{"compound": "CaYMg", "space_group": "P4/nmm, No. 129", "method": "DFT (r2SCAN)", "ΔEf [eV per atom]": 0.0}
{"compound": "TbZnSbO", "space_group": "P4/nmm, No. 129", "method": "hybrid DFT (HSE06)", "remark": "4f levels left out", "calculated minimum direct band gap [eV]": 1.15}
{"compound": "KSn3As3", "space_group": "Pnma, No. 62", "method": "r2SCAN+rVV10", "D_calc [g/cc]": 5.08, "formation energy ΔEcp relative to the most competing phases [meV per atom]": -30, "cohesive energy [eV per atom]": 3.25}
{"compound": "Ba3Al2Ge3", "space_group": "P-62m, No. 189", "method": "DFT (r2SCAN)", "average volume per atom [Å³/atom]": 31}
{"compound": "Sc2MoO6", "space_group": "P4_2/mnm, No. 136", "method": "r2SCAN+U", "average volume per atom [Å³/atom]": 12}
{"compound": "PbLa2Te4", "space_group": "I-42d, No. 122", "method": "hybrid DFT (HSE06)", "average volume per atom [Å³/atom]": 33}
{"compound": "LaMg4Tl2", "space_group": "Pnnm", "system": "no spin", "method": "DFT (r2SCAN)", "ΔEf [eV per atom]": -0.3}
{"compound": "Ba6PtCu", "space_group": "R-3, No. 148", "method": "DFT (r2SCAN)", "ΔEf [eV per atom]": -0.3}